crystal  symmetry  system  theory  remark  result  expt.
Zn and Hf co-doped wurtzite AlN (16.7% and 16.7% of cation sites, respectively)  -  (0001) epitaxial film, +2% biaxial strain, alloy modeled by one Al32Zn8Hf8N48 SQS  r2SCAN  not checked against measurements  lattice constant a 3.283 Å; lattice constant c 4.969 Å  -
cubic rocksalt (B1) AlN with zinc and hafnium substituting 12.5% and 12.5% of the cations, respectively  -  fully relaxed Al36Zn6Hf6N48 supercell, one special quasi-random structure  r2SCAN+rVV10  not checked against measurements  lattice constant a 4.160 Å  -
cubic CaCu4In  F-43m  -  PBEsol  -  lattice constant a 7.1372 Å  -
Al  Fm-3m  under a constant hydrostatic pressure of 8 GPa  PBEsol  -  lattice constant a 3.909 Å  Al (Fm-3m) at ambient pressure: a = 4.05 Å (99.5% purity)
Si-substituted Pca2₁ Hf0.5Zr0.5O2, 6.25% of cation sites  -  (001) epitaxial film, -2% biaxial strain, alloy modeled by one Hf15Zr15Si2O64 SQS  r2SCAN+rVV10  not checked against measurements  lattice constant a 5.188 Å; lattice constant b 4.922 Å; lattice constant c 5.105 Å  -
polar Pca2₁ Hf0.5Zr0.5O2 containing Gd on 6.25% of cation sites together with compensating O-site vacancies on 1.56% of O sites  -  (111) epitaxial film, 0% biaxial strain, alloy modeled by one Hf15Zr15Gd2O63 SQS  r2SCAN  not checked against measurements  lattice constant a 5.278 Å; lattice constant b 5.074 Å; lattice constant c 5.116 Å  -
TiO2:Ga (rutile, 2 Ga_Ti + 1 V_O in 8 f.u.)  -  most stable configuration found, (110)-oriented film, -2% in-plane biaxial strain, Cm symmetry, axes of the ideal rutile cell, a ≤ b  PBEsol  not checked against measurements; for one orientation of the dopants  lattice constant a 4.590 Å; lattice constant b 4.590 Å; lattice constant c 2.909 Å; volume per formula unit 30.57 Å³; largest deviation of a cell angle from 90° 4.0 degrees  -
Sc-doped layered hexagonal AlN (25% of cation sites, layers held flat)  -  in-plane cell vectors of the wurtzite phase's (0001) plane scaled by 0% biaxial strain, one special quasi-random Al36Sc12N48 cell  LDA  not checked against measurements  lattice constant a 3.203 Å; lattice constant c 4.395 Å  -
wurtzite-structure AlN with 16.7% of its cation sites occupied by Gd  -  (0001) epitaxial film, -3% biaxial strain, alloy modeled by one Al40Gd8N48 SQS  PBEsol  not checked against measurements  lattice constant a 3.137 Å; lattice constant c 5.225 Å  -
zincblende Al0.75Sc0.25N with 2.08% La cation substitution  -  fully relaxed Al35Sc12LaN48 supercell, one special quasi-random structure  LDA  not checked against measurements  lattice constant a 4.481 Å  -
polar Pca2₁ ZrO2 containing Dy on 18.8% of cation sites together with compensating O-site vacancies on 4.69% of O sites  -  fully relaxed Zr26Dy6O61 supercell, one special quasi-random structure  PBEsol  not checked against measurements; the polar phase is strongly distorted; a more distorted form of the stress-free polar phase is lower  lattice constant a 5.231 Å; lattice constant b 5.120 Å; lattice constant c 5.155 Å  -
polar Pca2₁ Hf0.5Zr0.5O2 containing Ca on 3.12% of cation sites together with compensating O-site vacancies on 1.56% of O sites  -  (001) epitaxial film, +1% biaxial strain, alloy modeled by one Zr16Hf15CaO63 SQS  LDA  not checked against measurements  lattice constant a 5.251 Å; lattice constant b 5.051 Å; lattice constant c 5.000 Å  -
Sr and Si co-doped wurtzite AlN (8.33% and 8.33% of cation sites, respectively)  -  fully relaxed Al40Sr4Si4N48 supercell, one special quasi-random structure  r2SCAN+rVV10  not checked against measurements  lattice constant a 3.154 Å; lattice constant c 5.076 Å  -
TiO2 (anatase, 16 f.u.) with 2 of the Ti sites occupied by Nd and 1 of the O sites vacant  -  most favorable arrangement found, P1 symmetry, no external stress, a ≤ b in the ideal anatase frame  LDA  not checked against measurements  lattice constant a 3.747 Å; lattice constant b 3.770 Å; lattice constant c 10.119 Å; volume per formula unit 35.74 Å³; largest deviation of a cell angle from 90° 0.1 degrees  -
Zr-doped layered hexagonal Al0.75Sc0.25N with charge-compensating cation vacancies (Zr on 12.5%, vacancies on 4.17% of cation sites), layers held flat  -  fully relaxed Al28Sc12Zr6N48 supercell, one special quasi-random structure  LDA  not checked against measurements  lattice constant a 3.438 Å; lattice constant c 4.299 Å  -
TiO2:La (rutile, 2 La_Ti + 1 V_O in 8 f.u.)  -  +2% biaxially strained (001) film, most favorable arrangement found, P1 structure, a ≤ b in the ideal rutile setting  LDA  not checked against measurements; the rutile cell is partly reconstructed  lattice constant a 5.074 Å; lattice constant b 5.143 Å; lattice constant c 2.995 Å; volume per formula unit 38.03 Å³; largest deviation of a cell angle from 90° 12.3 degrees  -